First-principles data

ThSi2-type yttrium disilicide(105) by RPBE (remark: on (105), O next to Y, H to Si) => E_ads(dissociated H2O, adjacent fragments, RPBE) -0.35 eV
trigonal YHf2N3(10-12) (P-3m1, no. 164) by RPBE (remark: on (10−12), O next to Y, H to N) => E_ads(dissociated H2O, adjacent fragments, RPBE) -0.78 eV
rock-salt TiC (Fm-3m), (100) surface by RPBE (remark: on (100), O next to Ti, H to C) => E_ads(dissociated H2O, adjacent fragments, RPBE) -0.08 eV
hexagonal IrAl3(10-10) (P63/mmc, no. 194) by RPBE (remark: on (10−10), nearest to Al and Ir) => E_ads(dissociated H2O, adjacent fragments, RPBE) -1.20 eV